First-principles data

At the r²SCAN+D4 level, HgAs₂O₆ (P3̄1m, trigonal) shows a formation energy of -1.19 eV per atom.
At the r²SCAN level, Rb₂PdSi₅S₁₂ (P4/n, tetragonal) shows a formation energy of -0.91 eV per atom.
According to HSE, Zn₂PBr (I4̄2d, tetragonal) has a formation energy of -0.58 eV per atom.
At the r²SCAN+U level, NaNi₂Al₂Ge₂SbO₁₂ (R3, rhombohedral) shows a formation energy of -2.05 eV per atom.
According to r²SCAN, MoFe₄Sb₄ (I4/m, tetragonal) has a formation energy of 0.09 eV per atom.
According to r²SCAN, BiCuO₂ (P2₁/m, monoclinic) has a formation energy of -0.97 eV per atom.
According to r²SCAN, MgVRuIr (F-43m) has a formation energy of -0.45 eV per atom.
At the r²SCAN level, LiCa₂CeSeS₃ (Amm2, orthorhombic) shows a formation energy of -2.21 eV per atom.
At the HSE level, SrMgBe₄N₄ (P4cc, tetragonal) shows a formation energy of -0.95 eV per atom.
According to r²SCAN, NiPt (P4/mmm, tetragonal) has a formation energy of -0.10 eV per atom. In the lab, Pt0.5Ni0.5 (alloy, Fm-3m) shows a formation enthalpy of -9.264 kJ/mol (298 K, solid solution, from solid Pt and Ni).
At the GGA-PBEsol level, Cu₂₄Ge₇Se (Imm2, orthorhombic) shows a formation energy of -0.02 eV per atom.
At the HSE level, BeZnSi₂P₄ (Pc, monoclinic) shows a formation energy of -0.41 eV per atom.